First-principles data

Formula	Symmetry	Theory	Calculated Eg [eV]
Cs3Pu2Se6Zr	No. 12	r2SCAN+rVV10	0.0
La3NpO7	No. 2	r2SCAN+U	1.8
K4Se8Sn3	No. 68	HSE06 hybrid DFT	2.4
microcline AlKO8Si3	-	HSE06 hybrid DFT	6.9
BLaN	No. 63	HSE06 hybrid DFT	0.0
AsLiO5Sn	No. 15	HSE06 hybrid DFT	4.1
Mo5Ta	No. 12	r2SCAN meta-GGA	0.0
B4CaIr6Y	No. 47	r2SCAN meta-GGA	0.0
RbGdMnO3	Cmcm	HSE06 hybrid DFT	2.7
Sr2PdTiO6	Fm-3m	HSE06 hybrid DFT	2.4
BaLaMnS4	No. 63	HSE06 hybrid DFT	0.0
La2N6SrTa2	No. 139	r2SCAN meta-GGA	0.3